Q: What does LDA give for NdCu4P2 (Pnnm, No. 58)?
A: The compression modulus is 148 GPa.

Q: What does PBEsol give for Li5Nb8O16 (P-3m1, No. 164)?
A: The compression modulus is 101 GPa.

Task: estimate the r2SCAN+rVV10 result for BaIr4Al4 (P4/mmm, No. 123).
Answer: mean atomic volume 17.6 Å³ per atom

Task: estimate the r2SCAN result for Nb2ZnGa5 (P-4m2, No. 115) (spin polarisation off).
Answer: crystal density 7.97 g/cm3, cohesive energy per atom 3.91 eV/atom and density of states at the Fermi energy 0.245 per eV per atom

Q: What does r2SCAN+rVV10, against HSE06's band edges give for the H interstitial (H_i) in Cu2MgGeTe4 (I-42m, No. 121)?
A: The deepest defect level measured from the nearest band edge is 0.36 eV, the donor level below the CBM is 0.36 eV, the acceptor level above the VBM is 0.52 eV and the formation energy of H_i⁺ at the VBM is 1.35 eV.

Task: estimate the HSE06 result for Hf6TeO14 (P-1).
Answer: computed Eg^dir 4.56 eV

Task: estimate the r2SCAN result for SrMn2N4 (I422, No. 97).
Answer: crystal density 4.14 g/cm3, energy above the lowest-energy combination of other phases 242 meV/atom and cohesive energy per atom 4.32 eV/atom

Q: What does r2SCAN give for KCuPtS3 (C2/m)?
A: The crystal density is 5.14 g/cm3, the energy above the lowest-energy combination of other phases is 34 meV/atom and the cohesive energy per atom is 3.89 eV/atom.